Within HSE06, C4H8ClF2NO2 (P2_1/c, no. 14) is found to have a calculated band gap of 6.22 eV. CH14CoN11O7 (I4_1md, no. 109) was studied in HSE06, where its calculated band gap equals 3.60 eV. Within HSE06, BiInCl4 (C2/c) is found to have a calculated band gap of 3.01 eV. GaCo2Ge2 (C2/c, no. 15) was studied in r2SCAN, where its calculated band gap equals 0.00 eV. VAlF6 (R-3, no. 148) was studied in HSE06, where its calculated band gap equals 3.72 eV. Within HSE06, CuSbSe (P2_13, no. 198) is found to have a calculated band gap of 0.00 eV. Fe2SrCl8 (C2/c, no. 15) was studied in HSE06, where its calculated band gap equals 3.60 eV. Within HSE06, NbCu2NaS4 (Ama2, no. 40) is found to have a calculated band gap of 2.69 eV. K2PtI6O18 (R-3, no. 148) was studied in r2SCAN, where its calculated band gap equals 2.93 eV. Within r2SCAN, Au6MgGe2 (C2/m, no. 12) is found to have a calculated band gap of 0.00 eV. V2Rb3Br9 (P6_3/mmc, no. 194) was studied in HSE06, where its calculated band gap equals 2.14 eV. Within r2SCAN, TmHo3Li4S8 (R-3m, no. 166) (remark: 4f levels left out) is found to have a calculated band gap of 2.38 eV. KVOCl4 (C2) was studied in HSE06, where its calculated band gap equals 2.56 eV. Within r2SCAN, CaPdPt (Imma) is found to have a calculated band gap of 0.00 eV. Within HSE06, GdKGe2O6 (C2/c, no. 15) is found to have a calculated band gap of 5.39 eV. TaCa3As3O (Pnma, no. 62) was studied in HSE06, where its calculated band gap equals 1.92 eV. Within HSE06, In2Se3 (Imm2, no. 44) is found to have a calculated band gap of 1.13 eV. Experiment gives In2Se3 (phase not stated) a band gap of 1.36 eV. Cd3PrP3 (P6_3/mmc, no. 194) was studied in GW (G0W0 from r²SCAN) (remark: 4f levels left out), where its calculated band gap equals 1.13 eV. PaK3Ge2Te6 (C2/m, no. 12) was studied in HSE06, where its calculated band gap equals 1.83 eV. double perovskite Ba2ScNbO6 (Fm-3m) was studied in GW (G0W0 from r²SCAN), where its calculated band gap equals 4.64 eV. RhGaInS4 (Imma, no. 74) was studied in HSE06, where its calculated band gap equals 0.00 eV. Al2Rb2Sb3 (C2/m, no. 12) was studied in HSE06, where its calculated band gap equals 0.00 eV. Fr2PCl5 (I4mm, no. 107) was studied in HSE06, where its calculated band gap equals 3.94 eV. Within HSE06, K3B12H12I (R-3m, no. 166) is found to have a calculated band gap of 5.89 eV. Within HSE06, CdClF (R-3m) is found to have a calculated band gap of 4.57 eV. Within r²SCAN+rVV10, SrCaZnSbP (Cmc21) is found to have a calculated band gap of 0.34 eV. Within HSE06, Er2Au5F21 (P-1) (remark: 4f levels left out) is found to have a calculated band gap of 3.99 eV. TlSnAsF6 (P3) was studied in HSE06, where its calculated band gap equals 4.32 eV. Within r2SCAN, Zn10Mn3 (Fmm2, no. 42) is found to have a calculated band gap of 0.00 eV. Cu4PtPd (Cmcm, no. 63) was studied in r2SCAN, where its calculated band gap equals 0.00 eV. RbCaH2F (P4/mmm) was studied in HSE06, where its calculated band gap equals 4.24 eV. Within HSE06, C11H4O3S2 (P21) is found to have a calculated band gap of 1.78 eV.